Calculated properties

formula; symmetry; theory; electron band mass [m₀]
Na2DyMoO4(PO4); Ibca; r2SCAN; 4.60
C9H9Cl2NO; P-1; r²SCAN+rVV10; 4.20
tetragonal Ba3In2O4S2; I4/mmm, No. 139; r2SCAN; 0.26
tetragonal Cs3ReH8; I-42m, No. 121; r2SCAN; 1.30
orthorhombic ordered TiBr0.5Cl1.5; Pmn21, No. 31; r²SCAN+U+rVV10; 5.60
monoclinic Y3TiO5(OH)3; P21/m, No. 11; r2SCAN; 5.90
triclinic Sr3Al4O9; P-1, No. 2; r2SCAN; 0.45
tetragonal K2RaIrO4; I-4m2, No. 119; r2SCAN; 5.20
monoclinic C8H6Mn2O6S3; P21/m, No. 11; r²SCAN+rVV10; 2.00
Sr3Hf2TiO9; P-3m1; r2SCAN; 0.89
monoclinic NaRuH2Cl8; C2/m, No. 12; r²SCAN+rVV10; 4.20
LiAcSbH; P3m1; r2SCAN; 0.34
rhombohedral FrLuPo2; R-3m, No. 166; r²SCAN+rVV10; 0.38
monoclinic Li2PbPuS4; P2/m, No. 10; r2SCAN; 7.20
monoclinic PtP2S6; C2, No. 5; r²SCAN+rVV10; 1.00
Ag2PS3; P212121; r2SCAN; 0.66